DFT results

Crystal, Space group, Case, Theory, Largest lasting moment of a d shell in the paramagnet [μB], Largest instantaneous moment of a d shell [μB]
Mn3AsCl2Br, Pm, -0.5% biaxial strain in the (010) plane, PBEsol+DMFT, 4.830, 4.847